DFT results

bare NiAl (110) substrate, F atom (bonded to Si, and to Al of the surface) of intact adsorbed SiMe3F, surface coverage 1.08 nm⁻²
functional: r2SCAN on r2SCAN+rVV10 geometries
remark: the hole is probably overscreened in this small cell
Bader charge on core-ionised F, counting the hole's positive charge: -0.16 e
adsorbate Bader electron gain in the core-hole state (overstates charge transfer): 0.21

CH3C(CH2)(CH3)N adsorbed on Mo(110)
functional: rev-vdW-DF2
sum of net atomic Bader charges over the adsorbate: -1.29 e
adsorption-induced work function change at a coverage of one adsorbate per 1.12 nm²: -0.57 eV
largest harmonic frequency of the adsorbed species: 3014 1/cm

m-zirconium oxide, Mg_Zr, in the q = -2 charge state
functional: HSE06
on-site spring constant k_min of magnesium in the most compliant direction: 6.1 eV/Å²
Mg self-force constant in the principal direction of intermediate stiffness: 7.2 eV/Å²
on-site force constant of Mg along the stiffest direction: 9.0 eV/Å²

the reaction acac* + NH3* → Hacac* + NH2* on Ru(0001), Hacac: acetylacetone (enol), acac: acetylacetonate
functional: harmonic transition-state theory on rev-vdW-DF2
remark: this method missed its lab check on barriers; a lower minimum lies just before the saddle
lg(k_f/s⁻¹) at 200 °C, site-normalised, unit coverages: 1.7
lg(k_f/s⁻¹) at 300 °C, site-normalised, unit coverages: 3.4
lg(k_f/s⁻¹) at 400 °C, site-normalised, unit coverages: 4.7

bare Pnma-NiSi(010) (shortest cell edge along b), C atom (bonded to O, and to Ni of the surface) of intact adsorbed CO, surface coverage 0.89 nm⁻²
functional: r2SCAN ΔSCF on r2SCAN+rVV10 geometries
remark: not checked against measurements; the thin slab distorts; the surface is metastable, as it has a lower form
C 1s CLS vs. O-bonded C in gas-phase CO (WF of the adsorbate-free surface added): -5.41 eV
initial-state component of the C 1s binding energy shift with respect to C bound to O in gaseous CO, vacuum-referenced by adding the adsorbate-free surface's work function: 0.44 eV
C 1s final-state shift (screening part only) vs. O-bonded C in CO(g), after adding the adsorbate-free surface work function: -5.85 eV

second transition state in the aqueous cleavage of the Si-Si bond of Si(OH)3-SiH3 (a cluster model of silicon) by F⁻, no further explicit waters, etchant at 1 mol/L, associative path; at this point: Si-Si breaks
functional: ωB97M-V/SMD//B3LYP-D4
Si(central)–Si(leaving) Wiberg index: 0.23
IAO net charge q(Si) of the central atom: 1.91 e
IAO charge on the leaving Si: -0.27 e

perovskite-structured SrHfO3, (110) thin film at a biaxial misfit strain of +2%, Pnma symmetry
functional: PBEsol
remark: not checked against measurements
computed energy band gap: 4.02 eV

gaseous MgClI, name: chloroiodomagnesium
functional: PBE0-D3(BJ)//ωB97X-D3(BJ)
vertical ionization energy: 9.87 eV

W_i in amorphous Ru50Ta50, largest-void insertion with ionic relaxation, mean of the per-site values
functional: RPBE on r2SCAN geometries
remark: not checked against measurements; a learned potential made the glass
solution energy with respect to elemental bulk W: 0.92 eV

freestanding HfO2 membrane with (-111) faces and 5 cation layers, derived from the monoclinic P21/c polymorph, per face and per 44 Å² cell: 1 O exchanged, each for 2 F
functional: r2SCAN+rVV10
remark: not checked against measurements
layer-averaged cation Bader charge (cation layer 1 from the surface, mean of top and bottom): 2.67 e
layer-averaged cation Bader charge (cation layer 2 from the surface, mean of top and bottom): 2.66 e
layer-averaged cation Bader charge (cation layer 3 from the surface, mean of top and bottom): 2.65 e

the reaction Rh(cyclo[CH2CHCHCHCHCH])(MeCp)* → Rh(MeCp)* + cyclo[CH2CHCHCHCHCH]* on Rh(211)
functional: rev-vdW-DF2
remark: this method missed its lab check; a bond is so stretched that an adsorbate may be little more than its pieces
forward barrier E_a,fwd, referenced to the adsorbed reactant: 0.38 eV

HI on Ni(111)
functional: detailed balance with unit sticking on optB88-vdW//rev-vdW-DF2
remark: the same calculation in rev-vdW-DF2 missed its lab check on binding energies; some starts fell apart, so it may be short-lived
lg(k_des/s⁻¹) at T = 200 °C: 8.9
lg(k_des/s⁻¹) at T = 300 °C: 9.8
lg(k_des/s⁻¹) at T = 400 °C: 10.5